Computed values

Task: estimate the r²SCAN with HSE06's shift result for glassy Ta$_{0.72}$Hf$_{0.18}$Al$_{0.1}$O$_{2.31}$ (remark: a learned potential made the glass).
Answer: calculated Tauc gap 4.84 eV and refractive index at 633 nm 2.023

Q: What does r²SCAN with HSE06's shift give for amorphous Ge40As24Se36 (remark: a learned potential made the glass; this method failed a lab check: Tauc gap, between like materials)?
A: The calculated Tauc gap is 0.883 eV.

Task: estimate the r²SCAN with HSE06's shift result for glassy Hf$_{0.36}$Al$_{0.34}$Ta$_{0.3}$O$_{1.98}$ (remark: a learned potential made the glass).
Answer: calculated Tauc gap 4.79 eV and refractive index at 633 nm 2.009

Task: estimate the r²SCAN with HSE06's shift result for glassy Nb$_{0.47}$Ge$_{0.4}$Ti$_{0.13}$O$_{2.235}$ (remark: a learned potential made the glass).
Answer: calculated Tauc gap 4.39 eV and refractive index at 633 nm 1.977

Q: What does r²SCAN with HSE06's shift give for glassy Si$_{0.84}$Ba$_{0.16}$O$_{1.84}$ (remark: a learned potential made the glass)?
A: The calculated Tauc gap is 6.51 eV and the refractive index at 633 nm is 1.546.

Task: estimate the r²SCAN with HSE06's shift result for glassy Ge$_{0.14}$As$_{0.11}$Sb$_{0.05}$Se$_{0.7}$ (remark: a learned potential made the glass; this method failed a lab check: Tauc gap, between like materials).
Answer: calculated Tauc gap 1.64 eV

Q: What does r²SCAN with HSE06's shift give for glassy silicon aluminum oxynitride (Al/(Si+Al) = 0.13, N/(N+O) = 0.61) (remark: a learned potential made the glass)?
A: The calculated Tauc gap is 5.07 eV and the refractive index at 633 nm is 1.857.

Q: What does r²SCAN with HSE06's shift give for glassy In$_{0.38}$Sn$_{0.24}$Al$_{0.21}$Si$_{0.17}$O$_{1.705}$ (remark: a learned potential made the glass)?
A: The calculated Tauc gap is 3.09 eV and the refractive index at 633 nm is 1.880.

Q: What does r²SCAN with HSE06's shift give for glassy In$_{0.51}$Zn$_{0.23}$Sn$_{0.13}$W$_{0.13}$O$_{1.645}$ (remark: a learned potential made the glass)?
A: The calculated Tauc gap is 2.98 eV and the refractive index at 633 nm is 2.098.

Q: What does r²SCAN with HSE06's shift give for glassy Hf$_{0.49}$Ti$_{0.3}$Al$_{0.21}$O$_{1.895}$ (remark: a learned potential made the glass)?
A: The calculated Tauc gap is 4.33 eV and the refractive index at 633 nm is 2.117.

Q: What does r²SCAN with HSE06's shift give for amorphous As38Sb21Te27Se14 (remark: a learned potential made the glass; this method failed a lab check: Tauc gap, between like materials)?
A: The calculated Tauc gap is 0.781 eV.

Q: What does r²SCAN with HSE06's shift give for glassy Ge$_{0.31}$Sb$_{0.13}$Se$_{0.56}$ (remark: a learned potential made the glass; this method failed a lab check: Tauc gap, between like materials)?
A: The calculated Tauc gap is 1.21 eV.

Task: estimate the r²SCAN with HSE06's shift result for glassy silicon aluminum oxynitride (Al/(Si+Al) = 0.37, N/(N+O) = 0.37) (remark: a learned potential made the glass).
Answer: calculated Tauc gap 5.45 eV and refractive index at 633 nm 1.770

Q: What does r²SCAN with HSE06's shift give for glassy Hf$_{0.64}$Al$_{0.18}$Zr$_{0.12}$Si$_{0.06}$O$_{1.91}$ (remark: a learned potential made the glass)?
A: The calculated Tauc gap is 5.50 eV and the refractive index at 633 nm is 2.025.

Q: What does r²SCAN with HSE06's shift give for glassy Al$_{0.47}$Zr$_{0.3}$Hf$_{0.15}$Si$_{0.08}$O$_{1.765}$ (remark: a learned potential made the glass)?
A: The calculated Tauc gap is 5.50 eV and the refractive index at 633 nm is 1.908.

Task: estimate the r²SCAN with HSE06's shift result for glassy Hf$_{0.55}$Ti$_{0.45}$O$_2$ (remark: a learned potential made the glass).
Answer: calculated Tauc gap 4.24 eV and refractive index at 633 nm 2.229

Task: estimate the r²SCAN with HSE06's shift result for glassy La$_{0.69}$Si$_{0.31}$O$_{1.655}$ (remark: a learned potential made the glass).
Answer: calculated Tauc gap 5.60 eV and refractive index at 633 nm 1.922

Task: estimate the r²SCAN with HSE06's shift result for glassy Hf$_{0.52}$Si$_{0.28}$La$_{0.14}$Ti$_{0.06}$O$_{1.93}$ (remark: a learned potential made the glass).
Answer: calculated Tauc gap 4.79 eV and refractive index at 633 nm 1.937

Q: What does r²SCAN with HSE06's shift give for amorphous Hf57La43 oxynitride with 28% N (remark: a learned potential made the glass)?
A: The calculated Tauc gap is 3.58 eV and the refractive index at 633 nm is 2.252.

Task: estimate the r²SCAN with HSE06's shift result for glassy Al$_{0.37}$Ta$_{0.35}$Hf$_{0.28}$O$_{1.99}$ (remark: a learned potential made the glass).
Answer: calculated Tauc gap 4.99 eV and refractive index at 633 nm 1.957

Task: estimate the r²SCAN with HSE06's shift result for glassy As$_{0.3}$Sb$_{0.38}$Se$_{0.32}$ (remark: a learned potential made the glass; this method failed a lab check: Tauc gap, between like materials).
Answer: calculated Tauc gap 0.670 eV

Task: estimate the r²SCAN with HSE06's shift result for glassy In$_{0.53}$Ge$_{0.25}$Si$_{0.13}$Sn$_{0.09}$O$_{1.735}$ (remark: a learned potential made the glass).
Answer: calculated Tauc gap 2.85 eV and refractive index at 633 nm 1.928

Q: What does r²SCAN with HSE06's shift give for glassy Ge$_{0.29}$As$_{0.05}$Te$_{0.66}$ (remark: a learned potential made the glass; this method failed a lab check: Tauc gap, between like materials)?
A: The calculated Tauc gap is 0.577 eV.

Task: estimate the r²SCAN with HSE06's shift result for a-Ta₂O₅-Al₂O₃-ZrO₂ (molar ratio 58.6:13.8:27.6) (remark: a learned potential made the glass).
Answer: calculated Tauc gap 4.68 eV and refractive index at 633 nm 2.082

Task: estimate the r²SCAN with HSE06's shift result for glassy silicon calcium oxynitride (Ca/(Si+Ca) = 0.14, N/(N+O) = 0.59) (remark: a learned potential made the glass).
Answer: calculated Tauc gap 5.04 eV and refractive index at 633 nm 1.826

Task: estimate the r²SCAN with HSE06's shift result for glassy Hf$_{0.64}$Zr$_{0.36}$O$_x$ (remark: a learned potential made the glass).
Answer: calculated Tauc gap 5.23 eV and refractive index at 633 nm 2.126

Q: What does r²SCAN with HSE06's shift give for glassy silicon zirconium oxynitride (Zr/(Si+Zr) = 0.14, N/(N+O) = 0.76) (remark: a learned potential made the glass)?
A: The calculated Tauc gap is 3.56 eV and the refractive index at 633 nm is 2.049.

Task: estimate the r²SCAN with HSE06's shift result for glassy Al$_{0.46}$Hf$_{0.3}$Si$_{0.24}$O$_{1.77}$ (remark: a learned potential made the glass).
Answer: calculated Tauc gap 6.03 eV and refractive index at 633 nm 1.768

Task: estimate the r²SCAN with HSE06's shift result for amorphous Mg50Al40Si10 oxide (remark: a learned potential made the glass).
Answer: calculated Tauc gap 5.01 eV and refractive index at 633 nm 1.655

Q: What does r²SCAN with HSE06's shift give for glassy La$_{0.63}$Hf$_{0.37}$O$_{1.685}$ (remark: a learned potential made the glass)?
A: The calculated Tauc gap is 5.25 eV and the refractive index at 633 nm is 2.067.

Task: estimate the r²SCAN with HSE06's shift result for amorphous Hf45Y31Zr24 oxide (remark: a learned potential made the glass).
Answer: calculated Tauc gap 5.38 eV and refractive index at 633 nm 2.074

Task: estimate the r²SCAN with HSE06's shift result for amorphous Y55Si38Al7 oxynitride with 11% N (remark: a learned potential made the glass).
Answer: calculated Tauc gap 5.13 eV and refractive index at 633 nm 1.852